Simulation summary

| formula | case | method | remark | shift of the onset of the O K-edge absorption (relative to the same atom without the defect) [eV] | shift of the centroid of the O K-edge absorption (relative to the same atom without the defect) [eV] |
|---|---|---|---|---|---|
| amorphous In-Ga-Zn oxide (In:Ga:Zn = 2:3:1) | O atom (of a hydroxyl; neighbours Ga at 1.88 Å (which has 4 O), Ga at 1.95 Å (5 O); H at 1.011 Å; 1.01 Å from the defect) at interstitial H (charge +1; as a hydroxyl; nearest metals Ga at 2.3 Å, Ga at 2.5 Å, Ga at 2.5 Å, Ga at 2.9 Å and Zn at 3.0 Å) | r2SCAN with a full core hole | such values missed their lab check; a learned potential made the glass; includes a lasting rearrangement of the glass | 2.06 | 1.49 |
| amorphous gallium zinc oxide with an atomic Ga:Zn ratio of 2:1 | O atom (neighbours Ga at 1.90 Å (which has 4 O), Ga at 1.90 Å (4 O), Ga at 1.95 Å (4 O); 2.37 Å from the defect) at an O vacancy (charge +2; the missing O was bonded to 2 Ga and 2 Zn; nearest metals Ga at 2.2 Å, Zn at 2.4 Å, Ga at 2.4 Å, Zn at 2.7 Å and Zn at 2.8 Å) | r2SCAN with half a core hole | such values missed their lab check; a learned potential made the glass | -0.01 | -0.06 |
| low-density non-crystalline InGaZnO4 (mass density 4.75 g/cm³) | O atom (of a hydroxyl; neighbours Ga at 1.81 Å (which has 4 O), Zn at 1.98 Å (4 O); H at 0.966 Å; 0.97 Å from the defect) at interstitial H (charge +1; as a hydroxyl; nearest metals Ga at 2.4 Å, Zn at 2.6 Å, Ga at 3.2 Å, In at 3.2 Å and Ga at 3.4 Å) | LAK with a full core hole on r2SCAN geometries | such values missed their lab check; a learned potential made the glass; includes a lasting rearrangement of the glass | 2.20 | 0.93 |
| amorphous indium zinc oxide with an atomic In:Zn ratio of 1:2 | O atom (neighbours Zn at 2.02 Å (which has 4 O), Zn at 2.06 Å (4 O), Zn at 2.09 Å (4 O), In at 2.12 Å (5 O); 2.34 Å from the defect) at an O vacancy (charge +2; the missing O was bonded to 3 In and 2 Zn; nearest metals Zn at 2.2 Å, In at 2.4 Å, In at 2.4 Å, Zn at 2.4 Å and In at 2.6 Å) | r2SCAN with half a core hole | such values missed their lab check; a learned potential made the glass | 0.37 | -0.23 |